First-principles data

When Mn2Fe3Al4 (space group P-3m1) is calculated with DFT (PBEsol), the aggregate shear-wave velocity V$_{S}$ is 3.434 km/s and the Debye temperature from elastic constants is 501.6 K.

When CrZn$_{3}$Ir$_{5}$ (space group #44) is calculated with SevenNet-0 (machine-learned potential), the aggregate shear-wave velocity V$_{S}$ is 1.438 km/s and the Debye temperature from elastic constants is 201.4 K.

When Zr6CoRu3Sn6 (space group P-6) is calculated with PET-OMat-S (machine-learned potential), the aggregate shear-wave velocity V$_{S}$ is 2.552 km/s and the Debye temperature from elastic constants is 312.0 K.

When Fe$_{13}$Co$_{3}$ (space group #123) is calculated with DFT (PBEsol), the aggregate shear-wave velocity V$_{S}$ is 3.499 km/s and the Debye temperature from elastic constants is 522.5 K.

When ZrNb$_{3}$Fe$_{4}$P$_{4}$ (space group #6) is calculated with MACE-MPA-0 (machine-learned potential), the aggregate shear-wave velocity V$_{S}$ is 4.020 km/s and the Debye temperature from elastic constants is 566.7 K.

We ran DFT (r2SCAN) on Ta$_{6}$AgAu$_{3}$ (space group #38) and found that its aggregate shear-wave velocity V$_{S}$ is 2.080 km/s and its Debye temperature from elastic constants is 267.6 K.

We ran Stillinger-Weber (force field) on Hg$_{8}$Se$_{3}$STe$_{4}$ (space group #5) and found that its aggregate shear-wave velocity V$_{S}$ is 1.425 km/s and its Debye temperature from elastic constants is 152.8 K.

When HfTi3In2Al2 (space group I4mm) is calculated with PET-OMAD-S (machine-learned potential), the aggregate shear-wave velocity V$_{S}$ is 2.795 km/s and the Debye temperature from elastic constants is 355.4 K.